[PBEsol] amorphous SiO2 with 4.1 OH per nm², band of the symmetric C-H stretch of CH3 bonded to N (2 modes per cell) at the reacting site before the step O-H* + (O)2Hf(C5H5)(NMe2)* → (O)3Hf(C5H5)* + HNMe2 (earlier: HfCp(NMe2)3 binds at O-H and loses NMe2 as HNMe2, then the grafted group loses NMe2 as HNMe2 to another O-H), 1.5 nm² cell (remark: such values missed their lab check in r2SCAN+rVV10; one small patch, and a learned potential made the glass): intensity-weighted average harmonic wavenumber = 2886 1/cm